Simulation summary

[derived from AMSET without the carriers' screening of phonons (r2SCAN's bands fitted to HSE06's, with spin-orbit coupling), and from the phonons' Boltzmann equation (r2SCAN+rVV10)] CuCd2AlSe2S2 in Cm: n-type zT_max at 600 K with κ_lat extrapolated from 300 K = 0.2
[derived from AMSET without the carriers' screening of phonons (r2SCAN's bands fitted to HSE06's, with spin-orbit coupling), and from the phonons' Boltzmann equation (r2SCAN)] CuZn3InS5 in P1: n-type zT_max at 600 K with κ_lat extrapolated from 300 K = 0.046
[derived from AMSET without the carriers' screening of phonons (r2SCAN's bands fitted to HSE06's, with spin-orbit coupling), and from the phonons' Boltzmann equation (r2SCAN)] GeSiO4 in I-4: n-type zT_max at 600 K with κ_lat extrapolated from 300 K = 0.0199
[derived from AMSET without the carriers' screening of phonons (r2SCAN's bands fitted to HSE06's, with spin-orbit coupling), and from the phonons' Boltzmann equation (r2SCAN)] orthorhombic RbMoSbO6 in Ima2, No. 46: n-type zT_max at 600 K with κ_lat extrapolated from 300 K = 0.0484
[derived from AMSET without the carriers' screening of phonons (r2SCAN's bands fitted to HSE06's, with spin-orbit coupling), and from the phonons' Boltzmann equation (r2SCAN+rVV10)] monoclinic silver cadmium gallium telluride (AgCdGaTe3) in Cc, No. 9, temperature: 300: n-type zT_max at 600 K with κ_lat extrapolated from 300 K = 0.389
[derived from AMSET without the carriers' screening of phonons (r2SCAN's bands fitted to HSE06's, with spin-orbit coupling), and from the phonons' Boltzmann equation (r2SCAN)] tetragonal silver magnesium aluminum sulfide (AgMg2AlS4) in I-42m, No. 121: n-type zT_max at 600 K with κ_lat extrapolated from 300 K = 0.1107
[derived from AMSET without the carriers' screening of phonons (r2SCAN's bands fitted to HSE06's, with spin-orbit coupling), and from the phonons' Boltzmann equation (r2SCAN)] AgCd2AlS4 in Pmn21, temperature: 300: n-type zT_max at 600 K with κ_lat extrapolated from 300 K = 0.202
[derived from AMSET without the carriers' screening of phonons (r2SCAN's bands fitted to HSE06's, with spin-orbit coupling), and from the phonons' Boltzmann equation (r2SCAN+rVV10)] tetragonal Li2PbGeS4 in I-42m, No. 121: n-type zT_max at 600 K with κ_lat extrapolated from 300 K = 0.381